{"formula": "amorphous InGaZnO₄ bearing 6.9 OH groups per square nanometer", "case": "surface Zn atom (bonded to 3 O, and to N of the adsorbate; 1.2 Å below the adsorbate-free surface's top heavy atom) beside intact adsorbed pyridine, coverage 0.86 per nm²", "xc": "r²SCAN ΔSCF on r²SCAN+rVV10 geometries", "remark": "its lab check passed, but had no case like this; one small patch, and a learned potential made the glass; the surface is metastable, as it has a lower form; a bond of the surface opens", "ΔE_B(Zn 2p3/2) relative to the substrate line [eV]": 0.01, "ΔBE_initial(Zn 2p3/2) vs. substrate peak [eV]": -0.14, "final-state contribution to the Zn 2p3/2 core-level shift relative to the substrate peak [eV]": 0.15}